| crystal | symmetry | system | functional | remark | result |
|---|---|---|---|---|---|
| titanium disilicide | Cmcm | B_Si, the 4c Si site whose nearest neighbor is Si at 2.51 Å | r2SCAN | not checked against measurements | formation energy relative to that of B's most stable site (extreme Ti-rich limit, where a native defect costs no energy) 0.85 eV; formation energy relative to that of B's most stable site (extreme Si-rich limit, where a native defect costs no energy) 0.85 eV; formation energy relative to that of B's most stable site (chemical potentials midway between their two extremes) 0.85 eV |
| dinickel silicide | Pnma | B substituting for Ni in an off-center position, the 4c Ni site whose nearest neighbor is Si at 2.29 Å | RPBE | not checked against measurements; a host atom left its site as it relaxed | formation energy relative to that of B's most stable site (extreme Ni-rich limit, where a native defect costs no energy) 2.67 eV; formation energy relative to that of B's most stable site (extreme Si-rich limit, where a native defect costs no energy) 0.00 eV; formation energy relative to that of B's most stable site (chemical potentials midway between their two extremes) 1.13 eV |